According to r2SCAN+rVV10, the band of the Si-O stretch of OH bonded to Si (mixed with the bend of OH bonded to Si; motion of the slab's own bonds; 6 modes per cell) at the reacting site before the step O-H* + HfCp2Me2 → O-Hf(C5H5)2Me* + CH4 on (101) surface of α-cristobalite SiO2 with 4.9 Q³ silanols/nm² (cell covering 1.6 square nanometres) (remark: such values missed their lab check in r2SCAN+rVV10) has a harmonic frequency ω of the band's lowest-frequency mode of 890 cm⁻¹, a highest harmonic frequency in the band of 957 cm⁻¹, a harmonic vibrational frequency for an electric field normal to the surface of 924 cm⁻¹ and a harmonic frequency for in-plane polarization of 911 cm⁻¹.